Ta2NbSi6, thin film exposing the (001) face, ~13 Å thick ({0001} of the parent hexagonal lattice) by DFT (PBE) => DOS near EF (about ±0.2 eV) 0.655 states/eV per atom
PdSb2 [Pa-3], (001) surface, 12.9 Å film by vdW-DF-C09 => DOS near EF (about ±0.2 eV) 0.320 states/eV per atom